Computed values

When an O vacancy with added NH near the interface of amorphous SiO2 on amorphous InGaZnO4 (model 2) (6.6 Å into the amorphous InGaZnO4 from interface 1) is calculated with DFT (r2SCAN) (remark: one site in one model; shallow levels aren't counted; the passivant doesn't stay bonded at the defect), the equilibrium charge state for EF = E_VBM of a-InGaZnO₄ is 1 e and the equilibrium defect charge in the n-type limit, EF = EC of amorphous InGaZnO₄ is 0.00 e. When an O vacancy with added H near the interface of amorphous Al2O3 on amorphous InGaZnO4 (1.5 Å into the amorphous InGaZnO4 from interface 1) is calculated with TASK (remark: one site in one model; shallow levels aren't counted; the passivant doesn't stay bonded at the defect; a nearby site is lower; a lower state of another sort isn't counted), the equilibrium charge state for EF = E_VBM of a-InGaZnO₄ is 3 e and the equilibrium defect charge in the n-type limit, EF = EC of amorphous InGaZnO₄ is 1 e. When oxygen vacancy (V_O) close to the interface between amorphous HfO₂ and amorphous InGaZnO₄ (site with 2 Ga and 1 In neighbors in amorphous InGaZnO₄, 6.3 Å away from interface 1) is calculated with TASK (remark: one site in one model; shallow levels aren't counted; a nearby site is lower; a lower state of another sort isn't counted; includes a wider rearrangement of the stack; a lower structure may be missing), the equilibrium charge state for EF = E_VBM of a-InGaZnO₄ is 2 e and the equilibrium defect charge in the n-type limit, EF = EC of amorphous InGaZnO₄ is 0.00 e.